Calculated properties

At the PET-OMAD-S (machine-learned potential) level, the (110) surface of CsLiCrO4 (cesium lithium chromium oxide) [F-43m] (14.5 Å film) shows a surface energy per unit area of 0.30 J m-2.